When a free-standing 2D crystal of ScSbSe2Te is calculated with WC (remark: doubtful), the electron affinity is 4.75 eV.